DFT results

Calculations on a two-dimensional (2D) nanosheet of WSeTe (-1.2% biaxial strain in its plane) with r2SCAN yield a mean NN distance of 2.589 Å, a height difference Δz between the highest and lowest atoms of 3.781 Å, a smallest first-neighbour distance of tungsten of 2.524 Å and a d_max from W to its first coordination shell of 2.719 Å.

With PBEsol, we obtain for cubic Li3Bi in Fm-3m (+2.4% biaxial strain in the (001) plane, other dimensions held) a mean NN distance of 2.924 Å, a smallest first-neighbour distance of lithium of 2.924 Å and a d_max from Li to its first coordination shell of 2.924 Å.

With PBEsol, we obtain for Sc in R-3m (+2% biaxial strain in the (0001) plane, other dimensions held) a mean NN distance of 3.191 Å, a smallest first-neighbour distance of scandium of 3.176 Å and a d_max from Sc to its first coordination shell of 3.321 Å.

With PBE+D3(BJ), we obtain for gray selenium (Se) (+1.6% uniaxial strain along [11-20], other dimensions held) a mean NN distance of 2.444 Å, a smallest first-neighbour distance of selenium of 2.444 Å and a d_max from Se to its first coordination shell of 2.447 Å.

With PBE, we obtain for FeNi in R-3m (on the lattice of FePd) a mean NN distance of 2.684 Å and an average nearest-neighbor distance at the 12-coordinate Ni site of 2.703 Å.

With PBEsol, we obtain for a two-dimensional (2D) nanosheet of SnBiSbS4 a mean NN distance of 2.754 Å, a height difference Δz between the highest and lowest atoms of 9.895 Å, a unit-cell parameter a of 3.953 Å and a mean first-shell distance at the S site of 2.820 Å.

Calculations on In2AlP2As in P3m1 (on the lattice of In2AlP2Sb) with PBE yield a mean NN distance of 2.561 Å and an average nearest-neighbor distance at the 4-coordinate As site of 2.685 Å.

With r2SCAN, we obtain for HgPbO3 in R32 (on the lattice of HgGeO3) a mean NN distance of 2.077 Å and an average nearest-neighbor distance at the 6-coordinate Pb site of 2.110 Å.

Calculations on orthorhombic LaTaO4 (+1.2% shear strain between [100] and [010]) with PBE yield a mean NN distance of 2.038 Å, a smallest first-neighbour distance of lanthanum of 2.387 Å and a d_max from La to its first coordination shell of 3.070 Å.

With PBE, we obtain for TlBr in F-43m (on the lattice of TlCl) a mean NN distance of 3.117 Å and an average nearest-neighbor distance at the 4-coordinate Br site of 3.117 Å.

With PBEsol, we obtain for IrCu2Al3 in Fmm2 (on the lattice of CoCu2Al3) a mean NN distance of 2.446 Å and an average nearest-neighbor distance at the 13-coordinate Ir site of 2.753 Å.

With PBE, we obtain for Sc2GaAlO6 in Cm (on the lattice of In2GaAlO6) a mean NN distance of 1.928 Å and a mean first-shell distance at the Sc site of 2.097 Å.

With PBEsol, we obtain for Co4B3 in C2/c (+3% uniaxial strain along [010], other dimensions held) a mean NN distance of 1.958 Å, a smallest first-neighbour distance of boron of 1.864 Å and a d_max from B to its first coordination shell of 2.385 Å.

With PBE, we obtain for Cd2HgZnSe4 in Cm (+2% biaxial strain in the (001) plane, other dimensions held) a mean NN distance of 2.618 Å, a smallest first-neighbour distance of mercury of 2.744 Å and a d_max from Hg to its first coordination shell of 2.752 Å.

With rVV10, we obtain for ReTiMo2Te8 in Pmm2 (+1.12% shear strain between [100] and [010]) a mean NN distance of 2.758 Å, a smallest first-neighbour distance of rhenium of 2.737 Å and a d_max from Re to its first coordination shell of 2.749 Å.

Calculations on ZnPt3 in P4/mmm (on the lattice of FePt3) with PBEsol yield a mean NN distance of 2.723 Å and an average nearest-neighbor distance at the 12-coordinate Zn site of 2.728 Å.

With PBE, we obtain for Ni in Fm-3m a mean NN distance of 2.487 Å, a unit-cell parameter a of 3.518 Å and an average nearest-neighbor distance at the 12-coordinate Ni site of 2.487 Å. Measurements on it find a = 3.524 Å (fcc).

Calculations on tetradymite-type Sb2SeTe2 (+3.6% uniaxial strain along [0001], other dimensions held) with PBE+D3(BJ) yield a mean NN distance of 2.995 Å, a smallest first-neighbour distance of selenium of 3.009 Å and a d_max from Se to its first coordination shell of 3.009 Å.

With PBE+D3(BJ), we obtain for Hf2ZrSe6 in P-3m1 (+2.4% biaxial strain in the (0001) plane, other dimensions held) a mean NN distance of 2.693 Å, a smallest first-neighbour distance of hafnium of 2.688 Å and a d_max from Hf to its first coordination shell of 2.688 Å.

Calculations on BiSbSeTe2 in C2/m (+1.6% biaxial strain in the (100) plane, other dimensions held) with r²SCAN+D3(BJ) yield a mean NN distance of 3.013 Å, a smallest first-neighbour distance of antimony of 2.967 Å and a d_max from Sb to its first coordination shell of 3.088 Å.

Calculations on MnAuNiIn in F-43m (+3.38% shear strain between [110] and [001]) with PBEsol yield a mean NN distance of 2.649 Å, a smallest first-neighbour distance of indium of 2.684 Å and a d_max from In to its first coordination shell of 2.727 Å.

With PBE, we obtain for Na2Bi2S3Se in Imm2 (-3.6% uniaxial strain along [010], other dimensions held) a mean NN distance of 2.798 Å, a smallest first-neighbour distance of sodium of 2.795 Å and a d_max from Na to its first coordination shell of 3.198 Å.

With PBEsol, we obtain for FeCoTi4O8 in F-43m (remark: doubtful) a mean NN distance of 1.950 Å and an average nearest-neighbor distance at the 4-coordinate Co site of 1.906 Å.

Calculations on TiSiC2 in R3m (on the lattice of HfSiC2) with PBE yield a mean NN distance of 2.016 Å and an average nearest-neighbor distance at the 4-coordinate Ti site of 2.101 Å.

With PBE, we obtain for TiRu in Pm-3m (on the lattice of ZrRu) a mean NN distance of 2.832 Å and an average nearest-neighbor distance at the 8-coordinate Ti site of 2.832 Å.

With PBEsol, we obtain for a sheet of BiSbSe3 (-1% biaxial strain in its plane) a mean NN distance of 2.835 Å, a height difference Δz between the highest and lowest atoms of 6.989 Å, a smallest first-neighbour distance of selenium of 2.779 Å and a d_max from Se to its first coordination shell of 3.040 Å.

With PBEsol, we obtain for InAlGa2As2Bi2 in Pm (on the lattice of InAlGa2As2Sb2) a mean NN distance of 2.515 Å and an average nearest-neighbor distance at the 4-coordinate Bi site of 2.717 Å.

With PBEsol, we obtain for Mn2Fe3Co3 in Pmm2 (+3.6% uniaxial strain along [100], other dimensions held) (remark: doubtful) a mean NN distance of 2.398 Å, a smallest first-neighbour distance of iron of 2.381 Å and a d_max from Fe to its first coordination shell of 2.520 Å.

Calculations on MoZr2VN4 in P4mm (on the lattice of HfZr2VN4) with PBE yield a mean NN distance of 2.135 Å and an average nearest-neighbor distance at the 6-coordinate Mo site of 2.244 Å.

With PBEsol, we obtain for LaGaO3 in Imma (-2.4% biaxial strain in the (010) plane, other dimensions held) a mean NN distance of 2.019 Å, a smallest first-neighbour distance of gallium of 1.924 Å and a d_max from Ga to its first coordination shell of 1.974 Å.

Calculations on LiHg5O3F5 in R3m (on the lattice of LiCd5O3F5) with PBEsol yield a mean NN distance of 2.100 Å and a mean first-shell distance at the Hg site of 2.328 Å.

With r2SCAN, we obtain for a two-dimensional (2D) nanosheet of BiSc3Se3Te3 a mean NN distance of 2.754 Å, a height difference Δz between the highest and lowest atoms of 7.135 Å, a unit-cell parameter a of 4.068 Å, a lattice constant b of 7.118 Å and an average nearest-neighbor distance at the 6-coordinate Sc site of 2.861 Å.